formula & symmetry & functional & result \\
\hline
orthorhombic cesium tantalum tin arsenide Cs$_3$TaSnAs$_4$ & C222 & r²SCAN & calculated direct band gap 1.07 eV \\
PaRh2In & I4/mmm, #139 & r²SCAN & ρ 12.19 g/cc; atomization energy per atom 5.58 eV atom⁻¹; density of states at the Fermi level 0.817 per eV per atom \\